| formula | space group | system | functional | remark | result |
|---|---|---|---|---|---|
| NbS2 | P63/mmc | - | optB86b-vdW | doubtful | near-Fermi-level density of states (DOS, window half-width ≈ 0.4 eV) 0.682 states/eV per atom |
| silver tin diselenide | R-3m | - | r2SCAN | - | near-Fermi-level density of states (DOS, window half-width ≈ 0.4 eV) 0.246 states/eV per atom |
| MoSnSe<sub>4</sub> | P-6m2 | P-for-Se substitution (PSe) (next to 3 Mo), 1 of 16 replaced | rev-vdW-DF2 | - | near-Fermi-level density of states (DOS, window half-width ≈ 0.4 eV) 0.351 states/eV per atom |
| MnMg | Pm-3m | Cu-for-Mn substitution (CuMn), 1 of 16 replaced | r2SCAN | - | near-Fermi-level density of states (DOS, window half-width ≈ 0.4 eV) 0.386 states/eV per atom; spin polarization near the Fermi level 3.29 %; total spin magnetic moment of the cell 4.319 μ_B; largest single-site spin moment (m<sub>max</sub>) 4.115 μ_B |
| MoTiN<sub>2</sub> | P-6m2 | - | r²SCAN+rVV10 | - | near-Fermi-level density of states (DOS, window half-width ≈ 0.4 eV) 0.473 states/eV per atom |
| LaPt5 | P6/mmm | Cu substituting for Pt (6-fold site), 10% Cu | PBE | - | near-Fermi-level density of states (DOS, window half-width ≈ 0.4 eV) 0.674 states/eV per atom |
| actinium | Fm-3m | - | r²SCAN+rVV10 | - | near-Fermi-level density of states (DOS, window half-width ≈ 0.4 eV) 1.576 states/eV per atom |
| CuZrSiAs | P4/nmm | Ge-for-Si substitution (GeSi), doped with 12.5% germanium, biaxially strained by +2% in the ordered crystal's own (001) plane | PBE | - | near-Fermi-level density of states (DOS, window half-width ≈ 0.4 eV) 0.187 states/eV per atom |
| Hf<sub>2</sub>S<sub>2</sub>SeTe | P3m1 | - | r2SCAN | - | near-Fermi-level density of states (DOS, window half-width ≈ 0.4 eV) 0.167 states/eV per atom |
| SiGe | Fm-3m | - | PBEsol | - | near-Fermi-level density of states (DOS, window half-width ≈ 0.4 eV) 0.527 states/eV per atom |
| VTi<sub>3</sub>O<sub>8</sub> | Cmmm | - | vdW-DF-cx | doubtful | near-Fermi-level density of states (DOS, window half-width ≈ 0.4 eV) 0.286 states/eV per atom; spin polarization near the Fermi level 85.43 % |
| Zr<sub>2</sub>Hf<sub>2</sub>CN<sub>3</sub> | R-3m | neutral N vacancy (VN) (next to 6 Zr), 32-site supercell | PBEsol | - | near-Fermi-level density of states (DOS, window half-width ≈ 0.4 eV) 0.275 states/eV per atom |